{"compound": "reaction Ru(cyclo[C(CH(CH2)(CH3))CHCHC(CH3)CHCH])(chd)* → Ru(chd)* + cyclo[C(CH(CH2)(CH3))CHCHC(CH3)CHCH]* on Ru(10-15)", "system": "chd: 1,3-cyclohexadiene", "method": "harmonic transition-state theory on rev-vdW-DF2", "remark": "this method missed its lab check on barriers; an adsorbate's ring lies on the surface, and has nearly left its metal; the barrier may be too low, as DFT didn't follow the whole path", "log10 of the forward rate constant in s⁻¹ (200 °C)": 11.8, "log10 of the forward rate constant in s⁻¹ (300 °C)": 12.0, "log10 of the forward rate constant in s⁻¹ (400 °C)": 12.2}
{"compound": "carbon-depositing step CH3C(O)2CHC(C)O* → CH3C(O)2CHCO* + C* on the (100) face of rhodium", "method": "harmonic transition-state theory on RPBE//rev-vdW-DF2", "log10 of the forward rate constant in s⁻¹ (200 °C)": 4.9, "log10 of the forward rate constant in s⁻¹ (300 °C)": 6.5, "log10 of the forward rate constant in s⁻¹ (400 °C)": 7.5, "log10 of the backward rate constant in s⁻¹ (300 °C, per site at unit coverages)": -0.7}
{"compound": "reaction W((CH3)3CN)2(N(CH3)2)2* → W((CH3)3CN)2(N(CH3)2)* + N(CH3)2* on Si-terminated tetragonal WSi2(112)", "method": "harmonic transition-state theory on rev-vdW-DF2", "remark": "this method missed its lab check on barriers; the saddle has no imaginary mode on a rigid slab; the surface itself rearranges; the barrier may be too low, as DFT didn't follow the whole path", "log10 of the forward rate constant in s⁻¹ (200 °C)": 9.9, "log10 of the forward rate constant in s⁻¹ (300 °C)": 10.5, "log10 of the forward rate constant in s⁻¹ (400 °C)": 10.9, "log10 of the backward rate constant in s⁻¹ (300 °C, per site at unit coverages)": -1.2}
{"compound": "reaction Cu(iPr-amd)* → Cu* + iPr-amd* on Al-terminated θ-CuAl2(001) precovered with 1.1 iPr-amd per nm²", "system": "1.83 nm² cell, iPr-amd: N,N'-diisopropylacetamidinate", "method": "harmonic transition-state theory on optB88-vdW//rev-vdW-DF2", "remark": "the same calculation in rev-vdW-DF2 missed its lab check on clean surfaces' barriers; the barrier may be too high, as the path starts above the reactants' lowest state; the saddle has no imaginary mode on a rigid slab; the surface itself rearranges; the layer rearranges into a higher form than its reference, and a lower one may exist; may be too fast, as any rise to the separated fragments isn't counted", "log10 of the forward rate constant in s⁻¹ (200 °C)": 2.8, "log10 of the forward rate constant in s⁻¹ (300 °C)": 4.7, "log10 of the forward rate constant in s⁻¹ (400 °C)": 6.0, "log10 of the reaction probability per collision from the gas (300 °C, if the layer doesn't block it)": 0.0}